Simulation summary

compound & symmetry & system & functional & remark & result \\
\hline
Be2SnSiP4 & I-4 & - & r2SCAN+rVV10 & - & B0 90 GPa \\
Sc2Te5O13 & P-1, No. 2 & (001) facet & r2SCAN+D4 & - & IP 5.74 eV \\
NdTaO4 & C2/c, No. 15 & - & HSE06 & 4f levels left out & calculated minimum direct band gap 5.87 eV \\
Hf2ZrN4 & Fd-3m, No. 227 & - & r2SCAN & - & elastic shear modulus 95 GPa; modulus of elasticity 250 GPa \\